Within DFT-PBE, RuGeS4 in Cmmm, No. 65 (at 2.5 GPa) is found to have a density of states within about 0.2 eV of the Fermi energy of 0.514 states/eV per atom.